- Co1 Ge1 O4 Zn1 (P4122): r2SCAN+U per-atom electron population of the occupied Zn(3d) states 9.9, DOS-weighted average of E − E_VBM over occupied Zn 3d states -5.04 eV, per-atom electron population of the occupied Co(3d) states 7.2, DOS-weighted average of E − E_VBM over occupied Co 3d states -2.33 eV, per-atom electron population of the occupied Ge(4s) states 0.6, DOS-weighted average of E − E_VBM over occupied Ge 4s states -8.42 eV
- B2 Se4 Sr1 (Cc): r2SCAN per-atom electron population of the occupied B(2p) states 2.4, per-atom electron population of the occupied Se(4p) states 4.5, DOS-weighted average of E − E_VBM over occupied Se 4p states -2.44 eV
- O1 Sc1 Y2 Zn1 (P4/mmm): r2SCAN per-atom electron population of the occupied O(2p) states 4.9, occupied O 2p band centre relative to E_F -6.74 eV
- Ce2Zr2O7 (Fd-3m): r2SCAN+U per-atom electron population of the occupied Ce(5d) states 1.1, DOS-weighted average of E − E_VBM over occupied Ce 5d states -4.92 eV, per-atom electron population of the occupied Ce(4f) states 1.2, DOS-weighted average of E − E_VBM over occupied Ce 4f states -0.42 eV, per-atom electron population of the occupied Zr(4d) states 1.7, DOS-weighted average of E − E_VBM over occupied Zr 4d states -5.30 eV